{"formula": "bare Mo(110)", "case": "(cyclopentadienyl)tris(dimethylamido)hafnium adsorbed, 1.12 nm² cell", "xc": "r2SCAN+rVV10", "nearest-neighbor distance from the molecule's Hf to surface Mo [Å]": 3.03, "nearest-neighbor distance from the molecule's N to surface Mo [Å]": 2.26, "relative lengthening of the molecule's most elongated Hf-N bond upon adsorption [%]": 8, "adsorbate net charge from Bader analysis [e]": -0.51}